Simulation summary

crystal; space group; case; functional; remark; mean electron mass [electron masses]
Ag₂GaInSeTe₃; P1; -; MS0; -; 0.05
Cu2HfSe3; P21/m; -; r2SCAN+D3(BJ)-ATM; -; 0.50
S₂SeY₂; Immm; -; HSE06 hybrid DFT; -; 0.44
Cl₆GeScTl; P312; -; DFT (PBEsol); doubtful; 3.21
Sr2CaIn4O9; R32; -; r2SCAN meta-GGA; -; 0.31
CaMg₅Se₆; P31m; -; r2SCAN meta-GGA; -; 0.23
MgZn2SSe2; I-4m2; -; DFT-LDA; -; 0.14
AgAlCd₂S₄; I-42m; -; HSE06 hybrid DFT; -; 0.21
AgAl₂CuTe₄; I-42m; -; HSE06 hybrid DFT; -; 0.15
AgSbSe; Pnma; -; HSE06 hybrid DFT; -; 0.07
La4Ag2As4SO; Cm; -; r2SCAN meta-GGA; -; 0.50
Br₂Cl₄Cs₂Ge; I4/mmm; -; r2SCAN meta-GGA; -; 0.58
Ca4GeTe4S; I4; -; DFT (PBEsol); -; 0.42
MgAgCl3; R-3; -; DFT (PBEsol); -; 0.32
Ca₂CdI₆; P-31m; isolated sheet, thickness of 4 layers; r2SCAN+D3(BJ); doubtful; 0.56
Al5As4P; I-4; -; r2SCAN+rVV10; doubtful; 0.31
CdHgSe₄Zn₂; Pm; -; HSE06 hybrid DFT; -; 0.10
CsRhSe2; R-3m; -; r2SCAN meta-GGA; doubtful; 0.33
AsIr₄Sb₃Te₄; P1; -; r2SCAN meta-GGA; -; 0.76
C₃Cu₂K₂Si; I4mm; -; rVV10; -; 0.47
Al₂MnV; F-43m; -; DFT (PBEsol); doubtful: the gap is so narrow that the bands may be inverted; 0.84
Bi₂PoSe₂; R3m; isolated sheet, 1-layer; r2SCAN+rVV10; -; 0.09
CuF₆NiSr; C2; -; r2SCAN+rVV10; doubtful; 8.79
Ba2SrCaTi4O12; I4mm; -; DFT (PBEsol); doubtful; 0.58